Calculated properties

| compound | space group | case | theory | remark | surface energy γ [J m-2] | lab value |
|---|---|---|---|---|---|---|
| NbAs (1 1 0) surface | I4_1md | 3.6 Å film | DFT (PBE) | doubtful: it includes the strain energy of another functional's geometry | 1.69 | - |
| delafossite CuInO2 | R-3m | (10-10) surface, 4.8 Å film | PET-OMAD-S+D3(BJ) (machine-learned potential) | - | 1.77 | - |
| CuIn2PS2 (1 0 0) surface | I-4m2 | 6.0 Å film | PBE+D3(BJ) | - | 0.83 | - |
| CrB4 (1 1 0) surface | Immm | 9.7 Å film | MACE-MPA-0 (machine-learned potential) | - | 2.39 | - |
| CsRbSnBr6 (1 1 0) surface | F-43m | 7.9 Å film | DFT (PBE) | - | 0.06 | - |
| YMnSi (1 0 0) surface | P4/nmm | 5.8 Å film | DFT (PBEsol) | - | 1.82 | - |
| WAl12 (0 0 1) surface | Im-3 | 11.3 Å film | DFT-LDA | doubtful: it includes the strain energy of another functional's geometry | 1.36 | - |
| Mg3STe2 | P3m1 | (11-20) surface, 6.5 Å film | DFT (PBEsol) | - | 0.39 | - |
| Hf3C2N (0 0 1) surface | I4/mmm | 6.9 Å film | PET-MAD-S 1.6 (machine-learned potential) | - | 2.02 | - |
| Hf2Au (0 0 1) surface | I4/mmm | 11.5 Å film | PET-OMat-S (machine-learned potential) | - | 2.34 | - |
| ordered HgSe0.5Te0.5 (11-20) surface | R3m | 6.7 Å film | PET-MAD-S 1.6 (machine-learned potential) | - | 0.21 | - |
| Pt2Cu3 (10-11) surface | R-3m | 6.9 Å film | EAM (force field) | - | 2.15 | - |
| InBNP (11-20) surface | R3m | 8.5 Å film | DFT (PBEsol) | doubtful: it includes the strain energy of another functional's geometry | 1.12 | - |
| Ga (0 1 0) surface | Cmce | 7.6 Å film | DFT (PBEsol) | - | 0.91 | Ga (Cmce): mean surface energy 0.77 J/m² (293 K) |
| B20 OsSi (0 0 1) surface | - | 7.2 Å film | DFT (PBE) | - | 2.52 | - |
| bcc Fe (1 1 1) surface | Im-3m | 10.5 Å film | DFT (PBEsol) | - | 3.19 | Fe (α (bcc), Im-3m): mean surface energy 2.2 J/m² |
| hcp Hf (0001) surface | P6_3/mmc | 17.7 Å film | PET-OMat-S (machine-learned potential) | - | 1.84 | - |
| rutile GeO2 | P42/mnm | (100) surface, 11.2 Å film | DFT (PBE) | - | 0.80 | - |
| fluorite-type Al2Cu | Fm-3m | (110) surface, 10.2 Å film | DFT (PBEsol) | doubtful: it includes the strain energy of another functional's geometry | 1.41 | - |
| ordered Sn0.5Ge0.5Se0.5Te0.5 (0 1 0) surface | R3m | 6.3 Å film | optB88-vdW | doubtful: it includes the strain energy of another functional's geometry | 0.51 | - |
| ordered W0.5Mo0.5Ge0.5Si1.5 (0 1 0) surface | Amm2 | 4.6 Å film | PW91 | doubtful: it includes the strain energy of another functional's geometry | 1.94 | - |
| NiHgAl4 (11-20) surface | R-3m | 4.1 Å film | MACE-MPA-0 (machine-learned potential) | - | 0.95 | - |
| VB (1 1 0) surface | Fm-3m | 9.1 Å film | DFT (PBE) | - | 3.98 | - |
| rocksalt SrS (1 1 0) surface | Fm-3m | 8.5 Å film | DFT (PBEsol) | - | 0.87 | - |
| TaMoN (1 0 0) surface | P4/nmm | 6.2 Å film | DFT-LDA | doubtful: it includes the strain energy of another functional's geometry | 3.73 | - |
| ordered Sc0.8In0.2N (1 1 0) surface | I4/mmm | 6.8 Å film | r2SCAN+D3(BJ)-ATM | - | 1.46 | - |
| tetragonal HfO2 (1 0 0) surface | - | 8.9 Å film | DFT (PBEsol) | - | 1.65 | - |
| C49 ZrSi2 (0 0 1) surface | - | 9.2 Å film | DFT-LDA | doubtful: it includes the strain energy of another functional's geometry | 1.86 | - |
| CoNiSi4 (1 0 1) surface | P4/mmm | 9.2 Å film | DFT (PBE) | doubtful: it includes the strain energy of another functional's geometry | 1.29 | - |
| beta-Si3N4 (0001) surface | P6_3/m | 5.9 Å film | optB88-vdW | doubtful: it includes the strain energy of another functional's geometry | 2.88 | Si3N4 (phase not stated): mean surface energy 1.8 J/m² (clean powder surface) |
| GeSiCSn (11-20) surface | P3m1 | 5.6 Å film | SevenNet-l3i5 (machine-learned potential) | - | 0.86 | - |
| L10 CoPt (1 1 0) surface | - | 9.5 Å film | DFT (PBE) | - | 2.17 | - |